First-principles data

r2SCAN+rVV10 predicts that CsCu2NbS4 in P2221 has a compression modulus of 26 GPa.
r2SCAN predicts that IrPd2Al2Pb in P4/nmm has a compression modulus of 79 GPa.
r2SCAN gives Nb9Rh26Pd9 in Cm a compression modulus of 251 GPa.
r2SCAN gives Ru3Zn in C2/m a compression modulus of 238 GPa.
r2SCAN gives Zr2Ni3Si in P63/mmc a compression modulus of 177 GPa.
r2SCAN gives Ba8Hf3Ta4O24 in P-3m1 a compression modulus of 140 GPa.
r2SCAN predicts that Ni5Be6 in Immm has a compression modulus of 170 GPa.
r2SCAN+rVV10 predicts that NiTiTe3 in P63mc has a compression modulus of 42 GPa.
r2SCAN+rVV10 predicts that CdP8N14 in Cmce has a compression modulus of 139 GPa.
r2SCAN gives CsTa3Se6 in P-62m a compression modulus of 34 GPa.
r2SCAN gives NaB13C2 in Imma a compression modulus of 208 GPa.
r2SCAN+D4 gives emplectite (BiCuS2) a compression modulus of 59 GPa.
r2SCAN+rVV10 gives BaAl2As2 in P21/c a compression modulus of 45 GPa.
r2SCAN+rVV10 predicts that Na2Th2Ir5Si5 in Amm2 has a compression modulus of 107 GPa.
r2SCAN predicts that Ac2PtSn6 in Cmmm has a compression modulus of 60 GPa.
r2SCAN+rVV10 predicts that KTaSeS in P63mc has a compression modulus of 77 GPa.
r2SCAN gives NaPO3 in I41/a a compression modulus of 45 GPa.
r2SCAN predicts that HfTaCo3Ga in Cmc21 has a compression modulus of 167 GPa.
r2SCAN+rVV10 gives Sn2O2Br in I4/mmm a compression modulus of 62 GPa.
r2SCAN predicts that Ti2Mo2Tc2Al in R-3m has a compression modulus of 189 GPa.
r2SCAN predicts that Ta8W4AsS23 in Cm has a compression modulus of 43 GPa.
r2SCAN predicts that In2Ti2O7 in Fd-3m has a compression modulus of 206 GPa.
r2SCAN+rVV10 gives Li3Sb(OH)6Cl2 in R-3m a compression modulus of 34 GPa.
r2SCAN predicts that NaTa3N4 in P-3m1 has a compression modulus of 209 GPa.